Calculated properties

TiTaSi (Ima2, No. 46) by optB88-vdW (remark: doubtful: it includes the strain energy of another functional's geometry) → E_f -0.6 eV per atom
Ga2AlN3 (Cm, No. 8) by AM05 → E_f -0.9 eV per atom